DFT results

- ordered Ba<sub>0.75</sub>Ca<sub>0.25</sub>Te (space group P4/mmm): DFT-LDA average volume per atom 38.3 A^3/atom
- Al<sub>2</sub>MoTi (space group Imm2): MACE-MPA-0 (machine-learned potential) average volume per atom 15.5 A^3/atom